Q: What does r²SCAN give for the $\mathrm{Ga_{As}}$–$\mathrm{S_{As}}$ complex in zinc-blende GaAs (defect charge of -1)?
A: The Bader charge of Ga (one atom 1.4 Å from the defect's centre) is 0.49 e, the Bader charge of Ga (one atom 2.0 Å from the defect's centre) is -0.04 e, the Bader charge of Ga (mean over 2 atoms 3.1 Å from the defect's centre, the lower in value of 2 sorts there) is 0.45 e, the Bader charge of Ga (mean over 2 atoms 3.1 Å from the defect's centre, the higher in value of 2 sorts there) is 0.75 e, the Bader charge of As (mean over 2 atoms 3.4 Å from the defect's centre) is -0.66 e and the Bader charge of Ga (one atom 4.2 Å from the defect's centre, the lower in value of 2 sorts there) is 0.44 e.